r2SCAN run on NiB (#62) finished: mismatch between the filled Ni d states and copper's = 0.55 eV